Computed values

HSE06+SOC gives holes in K4OBr2 in I4/mmm a thermoelectric power at 900 K and a carrier density of 1e+18 cm⁻³ of 801 μV K⁻¹, a thermoelectric power at 900 K and a carrier density of 1e+19 cm⁻³ of 602 μV K⁻¹, a thermoelectric power at 900 K and a carrier density of 1e+20 cm⁻³ of 404 μV K⁻¹ and a thermoelectric power at 900 K and a carrier density of 1e+21 cm⁻³ of 203 μV K⁻¹.

HSE06+SOC predicts that p-type carriers in SrCa5O6 in C2/m has a thermoelectric power at 300 K and a carrier density of 1e+18 cm⁻³ of 638 μV K⁻¹, a thermoelectric power at 300 K and a carrier density of 1e+19 cm⁻³ of 441 μV K⁻¹, a thermoelectric power at 300 K and a carrier density of 1e+20 cm⁻³ of 253 μV K⁻¹ and a thermoelectric power at 300 K and a carrier density of 1e+21 cm⁻³ of 106 μV K⁻¹.

r²SCAN gives lanthanum aluminum oxide (LaAlO3) in Imma a Froehlich coupling parameter of the electron polaron of 2.17, an electron polaron binding energy of 156 meV, an electron polaron effective mass of 0.98 m_0 and a mean LO phonon frequency ω_LO of 70 meV.

HSE06+SOC predicts that p-type carriers in thorium titanate (ThTi2O6) in C2/c has a thermoelectric power at 300 K and a carrier density of 1e+18 cm⁻³ of 732 μV K⁻¹, a thermoelectric power at 300 K and a carrier density of 1e+19 cm⁻³ of 534 μV K⁻¹, a thermoelectric power at 300 K and a carrier density of 1e+20 cm⁻³ of 338 μV K⁻¹ and a thermoelectric power at 300 K and a carrier density of 1e+21 cm⁻³ of 154 μV K⁻¹.

r²SCAN gives TmCoSi2 in Cmcm a superconducting Tc at mu* = 0.10 in the absence of 4f moments of 1.6 K and a superconducting Tc at mu* = 0.16 in the absence of 4f moments of 0.37 K.

HSE06+SOC gives NaNbSe2 in P63/mmc an intrinsic a-axis conductivity normalised by the relaxation time τ at 600 K of 0.00074 ×10¹⁸ per Ω m s, an intrinsic a-axis conductivity normalised by the relaxation time τ at 900 K of 0.035 ×10¹⁸ per Ω m s, an undoped electrical conductivity over relaxation time along the c axis at 600 K of 0.00094 ×10¹⁸ per Ω m s and an undoped electrical conductivity over relaxation time along the c axis at 900 K of 0.039 ×10¹⁸ per Ω m s.

r²SCAN predicts that GaAlN2 in Pmc2_1 has an orientation-averaged linear expansion coefficient α(300 K) of 3.4 ppm/°C, an average linear CTE (300–1000 K) of 5.1 ppm/°C, a coefficient of thermal expansion at 300 K in the full quasiharmonic approximation of 3.5 ppm/°C, a thermodynamic Gruneisen parameter (300 K) of 0.83, a thermal pressure slope α_V·K_T at 300 K of 2.0 MPa/K and a volumetric expansion from zero-point vibrations relative to the static lattice of 0.75 % of volume.

r²SCAN predicts that MnGaCr4S8 in F-43m has a √⟨u²⟩ per Cartesian component for Mn at 298 K of 0.089 angstrom, a √⟨u²⟩ per Cartesian component for Ga at 298 K of 0.084 angstrom, a √⟨u²⟩ per Cartesian component for Cr at 298 K of 0.078 angstrom and a √⟨u²⟩ per Cartesian component for S at 298 K of 0.082 angstrom.

r²SCAN gives CuAl2-type Ta2Ni in I4/mcm a bulk resistivity at room temperature of 40.0 μΩ cm.

r²SCAN predicts that NaDyS2 in R-3m (300 K) has a phonon frequency at which cumulative κ_lat reaches 50% of the total of 67 cm-1 and a phonon frequency at which cumulative κ_lat reaches 90% of the total of 132 cm-1.

r²SCAN gives TiSnO4 in I41md a hole Fröhlich mass of 1.7 m_0 and a Fröhlich effective mass for electrons of 1.2 m_0.

r2SCAN+rVV10 and r2SCAN gives SiSeS in P2_1/c a wavenumber ν̃ of the most intense IR line of 378 cm-1, a band strength A of the most intense IR absorption of 353 km/mol, an IR intensity summed over all modes of 961 km/mol and a highest polar longitudinal optical phonon frequency of 599 cm-1.